L12 Mg3In was studied in LAK (remark: not checked against measurements), where its Fermi surface area summed over both spins equals 31.9 Å⁻², its mean Fermi velocity equals 12.4 ×10⁵ m/s and its density of states at the Fermi level equals 0.368 states/(eV atom).
Within DFT (r2SCAN), a Zn atom (bonded to 3 O; 3.33 Å from the defect) at an O vacancy (charge 0; the missing O was bonded to 3 In; nearest metals In at 1.9 Å, In at 2.0 Å, In at 3.0 Å, Zn at 3.3 Å and In at 3.6 Å) in underdense amorphous InGaZnO4 of density 4.75 g/cm³ (remark: such values missed their lab check; a learned potential made the glass) is found to have a quadrupole coupling C_Q of ⁶⁷Zn of 54.2 MHz and a field-gradient asymmetry η of 0.35.
Within r2SCAN-D4//ωB97X-D3(BJ), the gas-phase dissociative ionization e⁻ + ZnCl(NEtMe) → ZnCl⁺ + NEtMe + 2 e⁻ (remark: not checked against measurements) is found to have a thermochemical threshold energy at 0 K of 11.82 eV.
an interstitial O2 molecule in 3:1:1 amorphous In-Ga-Zn oxide (ratio In:Ga:Zn) was studied in HSE06 (relaxed in HSE06) (remark: a learned potential made the glass; not checked against measurements, and a related check on crystals missed), where its standard deviation over sites beside voids of the effective correlation energy U equals 0.33 eV.
Be and Zr co-doped wurtzite AlN (8.33% and 8.33% of cation sites, respectively) (zero pressure, one Al40Be4Zr4N48 SQS) was studied in hybrid DFT (HSE06) (remark: the same calculation in r2SCAN+rVV10 missed its lab check), where its electromechanical coupling kt² equals 8.9 %.
Within DFT (r2SCAN), the Si–H complex (Si_In–H_i) in bixbyite In2O3 (charge +2, C1 symmetry, local vibrational mode: the 5th highest of 7) (remark: its lab check passed, but had no case like this) is found to have an isotope shift of the harmonic wavenumber (³⁰Si in place of ²⁸Si at the defect's Si) of -7.7 cm-1 and an isotope shift of the harmonic wavenumber (¹⁸O in place of ¹⁶O at an O 1.70 Å from the defect's Si) of -6.2 cm-1.
Within hybrid DFT (HSE06), the C self-interstitial in cubic diamond (C) (charge +1, spin 1/2, about D2 symmetry, nucleus: C with 4 C at 1.50 to 1.55 Å, 3.53 Å from the atom with the most spin, mean of 4 alike) is found to have a principal ¹³C hyperfine value (smallest in size) of 8.31 MHz, a principal ¹³C hyperfine value (middle in size) of 8.48 MHz, a principal ¹³C hyperfine value (largest in size) of 12.0 MHz and a core-polarization part of the isotropic ¹³C hyperfine coupling of -0.71 MHz.
SiMe3F adsorbed on bare Ir(111) (adsorbed without dissociation, 0.98/nm²) was studied in r2SCAN+rVV10 (remark: this method missed its lab check), where its adsorption energy (negative if bound) equals -0.57 eV.